DFT results

Crystal, Symmetry, Method, Remark, ΔH_mix relative to Ag3PS4 (Pmn21) and Ag3AsS4 (Pmn21) [meV per atom]
Ag6AsPS8, #6, PBE+D3(BJ), doubtful: it includes the strain energy of another functional's geometry, 1.085